Task: estimate the HSE06 result for the (001) facet of AlCu5Pt4 (space group P-1) (11.5 Å film) (remark: doubtful: it includes the strain energy of another functional's geometry).
Answer: surface energy per unit area 1.79 J/m²

Task: estimate the MACE-MPA-0 (machine-learned potential) result for the (110) facet of Al5NiPt2Ru2 (space group P4/mmm) (6.4 Å film).
Answer: surface energy per unit area 1.60 J/m²

Q: What does HSEsol give for the (010) facet of Zn2HgTe3 (space group Cc) (13.2 Å film) (remark: doubtful: it includes the strain energy of another functional's geometry)?
A: The surface energy per unit area is 0.26 J/m².

Task: estimate the SevenNet-l3i5 (machine-learned potential) result for the (001) facet of Sn4Ir4In2Ca (space group I-42m) (9.6 Å film).
Answer: surface energy per unit area 0.64 J/m²

Task: estimate the MS1 result for the (11-20) facet of AuLaSi (space group P-6m2) (10.8 Å film) (remark: doubtful: it includes the strain energy of another functional's geometry).
Answer: surface energy per unit area 1.24 J/m²

Task: estimate the AM05 result for the (10-10) facet of ZnPd2Y3 (space group P-3m1) (8.5 Å film) (remark: doubtful: it includes the strain energy of another functional's geometry).
Answer: surface energy per unit area 1.36 J/m²

Q: What does HSE06 give for the (100) facet of FeTi4 (space group I4/m) (14.1 Å film) (remark: doubtful: it includes the strain energy of another functional's geometry)?
A: The surface energy per unit area is 2.61 J/m².

Task: estimate the LDA result for the (11-20) facet of GaBAs2 (space group P3m1) (14.6 Å film) (remark: doubtful: it includes the strain energy of another functional's geometry).
Answer: surface energy per unit area 0.47 J/m²

Q: What does LDA (VWN) give for the (001) facet of In2PdCa (space group Cmcm) (15.5 Å film) (remark: doubtful: it includes the strain energy of another functional's geometry)?
A: The surface energy per unit area is 1.26 J/m².

Task: estimate the PBEsol result for the (11-20) facet of TlVF2 (space group R-3m) (8.2 Å film).
Answer: surface energy per unit area 0.62 J/m²

Q: What does HSE06 give for the (010) surface of Pt5Al (space group Cmmm) (5.8 Å film) (remark: doubtful: it includes the strain energy of another functional's geometry)?
A: The surface energy per unit area is 1.79 J/m².

Q: What does HISS give for the (010) facet of Cu2GeO3 (space group Cc) (10.6 Å film) (remark: doubtful: it includes the strain energy of another functional's geometry)?
A: The surface energy per unit area is 1.07 J/m².

Q: What does r2SCAN give for the (11-20) surface of NiPtBi2 (space group P-3m1) (10.7 Å film)?
A: The surface energy per unit area is 0.75 J/m².

Q: What does SCAN+rVV10 give for the (11-20) surface of MgPbSnS3 (space group P3m1) (5.9 Å film) (remark: doubtful: it includes the strain energy of another functional's geometry)?
A: The surface energy per unit area is 0.61 J/m².

Q: What does PET-OMat-S (machine-learned potential) give for the (001) surface of EuGa (space group C2/m) (10.5 Å film)?
A: The surface energy per unit area is 0.51 J/m².

Q: What does vdW-DF3-opt2 give for the (001) facet of Sc3Se (space group Cmcm) (16.9 Å film) (remark: doubtful: it includes the strain energy of another functional's geometry)?
A: The surface energy per unit area is 1.57 J/m².

Task: estimate the PBEsol+D3 result for the (001) facet of CuKS (space group Pnma) (12.4 Å film) (remark: doubtful: it includes the strain energy of another functional's geometry).
Answer: surface energy per unit area 0.52 J/m²

Q: What does r²SCAN+SOC give for the (010) facet of Sn2AuCu2Ag (space group Cmcm) (12.6 Å film) (remark: doubtful: it includes the strain energy of another functional's geometry)?
A: The surface energy per unit area is 0.62 J/m².

Task: estimate the PET-MAD-S 1.6 (machine-learned potential) result for the (001) facet of PdScP (space group Pnma) (11.2 Å film).
Answer: surface energy per unit area 1.85 J/m²

Task: estimate the optPBE-vdW result for the (001) surface of Ba2NbO4 (space group I4/mmm) (19.8 Å film) (remark: doubtful: it includes the strain energy of another functional's geometry).
Answer: surface energy per unit area 0.57 J/m²

Q: What does PBEsol give for the (001) facet of ZrGe3 (space group Cmcm) (7.6 Å film)?
A: The surface energy per unit area is 1.15 J/m².

Task: estimate the HSE06 result for the (100) facet of Pd4PtTa2 (space group C2/m) (8.9 Å film) (remark: doubtful: it includes the strain energy of another functional's geometry).
Answer: surface energy per unit area 2.21 J/m²

Task: estimate the r²SCAN+SOC result for the (010) facet of ZnCsAs (space group C2/m) (8.3 Å film) (remark: doubtful: it includes the strain energy of another functional's geometry).
Answer: surface energy per unit area 0.42 J/m²

Q: What does PBEsol+D3(BJ) give for the (101) surface of Cs2TeI4 (space group I4/mmm) (19.3 Å film) (remark: doubtful: it includes the strain energy of another functional's geometry)?
A: The surface energy per unit area is 0.15 J/m².

Task: estimate the GAM result for the (010) facet of Sc5MgSe6 (space group C2/m) (5.7 Å film) (remark: doubtful: it includes the strain energy of another functional's geometry).
Answer: surface energy per unit area 0.69 J/m²

Task: estimate the r²SCAN+rVV10 result for the (100) surface of Ni2Si (space group P4/nmm) (11.9 Å film).
Answer: surface energy per unit area 2.31 J/m²

Q: What does EAM (force field) give for the (100) facet of Ni2Pt3Co (space group C2/m) (12.9 Å film)?
A: The surface energy per unit area is 2.36 J/m².

Q: What does HISS give for the (100) surface of Pd3Se2 (space group Cmcm) (7.1 Å film) (remark: doubtful: it includes the strain energy of another functional's geometry)?
A: The surface energy per unit area is 0.52 J/m².

Q: What does HSE06 give for the (110) facet of NiPt2Co (space group Pmm2) (4.3 Å film) (remark: doubtful: it includes the strain energy of another functional's geometry)?
A: The surface energy per unit area is 1.56 J/m².

Q: What does WC give for the (100) facet of BeCN2 (space group I-4m2) (8.9 Å film) (remark: doubtful: it includes the strain energy of another functional's geometry)?
A: The surface energy per unit area is 0.49 J/m².

Q: What does r2SCAN give for the (001) facet of Rh2MgSi (space group Cmcm) (10.5 Å film)?
A: The surface energy per unit area is 2.00 J/m².

Task: estimate the SevenNet-0 (machine-learned potential) result for the (10-10) surface of Sc3MnAl3Si2 (space group P-62m) (5.7 Å film) (remark: not the ground state).
Answer: surface energy per unit area 1.46 J/m²